DFT results

Crystal  System  Theory  Remark  dNN of Sb [angstrom]
an extra Sb atom in hydrogenated amorphous silicon, with 10% H  charge +1, mean over cells' lowest sites  r2SCAN meta-GGA  this method missed its lab check; a learned potential made the glass  2.54